Simulation summary

Task: estimate the B2GP-PLYP-D3(BJ)//ωB97X-D3(BJ) result for the gas-phase dissociation Ni(dmamp) → Ni + dmamp (dmamp: 1-dimethylamino-2-methyl-2-propoxo) (remark: not checked against measurements; the double hybrid and the other functionals disagree; spin-contaminated; an electronic state is unsure).
Answer: energy required to break the bond at T = 0 K 2.79 eV